Computed values

## ZnHgSSe (Pm)
vdW-DF2 results
calculated band-gap energy: 0.0 eV

## Sc2SbBi (Pbcm)
optB88-vdW results
calculated band-gap energy: 0.0 eV

## La-Cu compound La3Cu (Pnma)
HISS results
calculated band-gap energy: 0.0 eV

## Ca2Mg3Au2Ga (Cm), (010) surface, 6.5 Å film
HSE06 hybrid DFT results
calculated band-gap energy: 0.0 eV

## magnesium yttrium rhodium antimonide (MgYRh4Sb2) (R-3m), (11-20) surface, 4.4 Å film
r2SCAN meta-GGA results
calculated band-gap energy: 0.0 eV

## tungsten arsenide (W5As4) (I4/m), (110) surface, 13.6 Å film
HISS results
calculated band-gap energy: 0.0 eV

## V11Co (Immm), (001) surface, 12.3 Å film
HSE06 hybrid DFT results
calculated band-gap energy: 0.0 eV

## vanadium oxide (VO2) (Cmcm)
PBEsol+SOC results
calculated band-gap energy: 0.0 eV
measured: VO2 (phase not stated): band gap 0.61 eV (semiconducting phase, from analysis of transport data, electrical measurements)